DFT results

[BEEF-vdW] Pd₈SeS (#81), uniaxial [100] strain of -1.6%: density of states within about 0.2 eV of the Fermi level = 0.499 states/eV per atom
[r2SCAN meta-GGA] Ti6CoCu (I4/mmm): density of states within about 0.2 eV of the Fermi level = 0.948 states/eV per atom, shear modulus (Hill average) = 58.59 GPa, Young's modulus (Hill average) = 153.6 GPa, elastic constant C11 = 204.7 GPa, elastic constant C12 = 99.62 GPa, elastic constant C13 = 111.4 GPa
[vdW-DF2] Nb8Cu (I4/mmm): density of states within about 0.2 eV of the Fermi level = 1.156 states/eV per atom
[LDA (VWN)] TiNi₂Sb (#225), in the ZrNi₂Sb lattice: density of states within about 0.2 eV of the Fermi level = 0.609 states/eV per atom, mean Fermi velocity = 3.700 10⁵ m/s, largest spin moment on one atom = 0.000 μB
[r2SCAN meta-GGA] Mo2WRu4Co (C2/m): density of states within about 0.2 eV of the Fermi level = 0.825 states/eV per atom
[r2SCAN meta-GGA] Ti₂CrRh (#123): density of states within about 0.2 eV of the Fermi level = 0.726 states/eV per atom, mean Fermi velocity = 3.300 10⁵ m/s
[r2SCAN meta-GGA] RbSmO₂ (#166), uniaxial [0001] strain of -0.75%: density of states within about 0.2 eV of the Fermi level = 1.321 states/eV per atom, mean Fermi velocity = 0.246 10⁵ m/s, spin polarisation near the Fermi level = 100 %, largest spin moment on one atom = 4.882 μB
[OFR2] PtCu₃ (#25): density of states within about 0.2 eV of the Fermi level = 0.362 states/eV per atom
[BEEF-vdW] Si₃Ge₆C (#160): density of states within about 0.2 eV of the Fermi level = 0.056 states/eV per atom
[rev-vdW-DF2] In₂S₂Te (#160), uniaxial [0001] strain of -1.5%: density of states within about 0.2 eV of the Fermi level = 0.280 states/eV per atom, energy relative to the unstrained cell = 0.668 meV/atom, uniaxial stress, positive in tension = -0.483 GPa
[HSE06 hybrid DFT] lutetium monotelluride (#187): density of states within about 0.2 eV of the Fermi level = 0.684 states/eV per atom
[DFT-LDA] Sc₄RuPd₂Zn (#166): density of states within about 0.2 eV of the Fermi level = 0.586 states/eV per atom
[r2SCAN meta-GGA] NbW2Te6 (Cm): density of states within about 0.2 eV of the Fermi level = 0.455 states/eV per atom
[OFR2] Rb₂Sc₂Sb₂S (#139), in the Rb₂Sc₂Bi₂S lattice: density of states within about 0.2 eV of the Fermi level = 0.223 states/eV per atom
[rev-vdW-DF2] IrNiCuAl (#99): density of states within about 0.2 eV of the Fermi level = 0.677 states/eV per atom, mean Fermi velocity = 3.168 10⁵ m/s
[SCAN+rVV10] NpCuPO (#129), uniaxial [001] strain of +2.4%: density of states within about 0.2 eV of the Fermi level = 1.339 states/eV per atom, spin polarisation near the Fermi level = 94.99 %, largest spin moment on one atom = 3.369 μB
[DFT-LDA] Pu₂O₂Te (#164) (remark: doubtful): density of states within about 0.2 eV of the Fermi level = 1.923 states/eV per atom, spin polarisation near the Fermi level = 98.61 %
[DFT (PBEsol)] Hf₅Ta (#189): density of states within about 0.2 eV of the Fermi level = 1.248 states/eV per atom
[DFT (PBEsol)] CrIrCoSn (#216): density of states within about 0.2 eV of the Fermi level = 0.717 states/eV per atom, mean Fermi velocity = 1.887 10⁵ m/s, spin polarisation near the Fermi level = 95.81 %, largest spin moment on one atom = 2.568 μB
[r2SCAN meta-GGA] Ca2Au4GaGe3 (P-4m2), at 8 GPa (remark: doubtful: the average over energy may be far from the value at the Fermi level itself, and can even change the other way): density of states within about 0.2 eV of the Fermi level = 0.353 states/eV per atom
[HSE06 hybrid DFT] RhNi₇ (#225), -1.6% isotropic strain within the (001) plane: density of states within about 0.2 eV of the Fermi level = 0.350 states/eV per atom, spin polarisation near the Fermi level = -26.11 %, largest spin moment on one atom = 1.165 μB
[DFT (PBEsol)] ScMoFe (#74): density of states within about 0.2 eV of the Fermi level = 0.835 states/eV per atom, spin polarisation near the Fermi level = -13.83 %, largest spin moment on one atom = 0.975 μB
[DFT (PBEsol)] iron diboride (#191), in the AlB₂ lattice: density of states within about 0.2 eV of the Fermi level = 0.703 states/eV per atom, mean Fermi velocity = 3.008 10⁵ m/s, spin polarisation near the Fermi level = 0.25 %, largest spin moment on one atom = 2.544 μB
[DFT (PBEsol)] Mn₂Fe₃Ni₂ (#107), ε_biax = -3% in the (110) plane, all other strains zero (remark: doubtful: the average over energy may be far from the value at the Fermi level itself, and can even change the other way): density of states within about 0.2 eV of the Fermi level = 1.146 states/eV per atom